formula, theory, remark, barrier to pass through the sheet from where it lands (from above) [eV], barrier to pass through the sheet from where it lands (from below) [eV]
one zinc atom on free-standing monolayer 1H-WS2 with a vacancy of one tungsten and three of its sulfur neighbours (cut from the upper face), rev-vdW-DF2 on r2SCAN+rVV10 geometries, not checked against measurements; leaving the opening costs more, 0.18, 0.10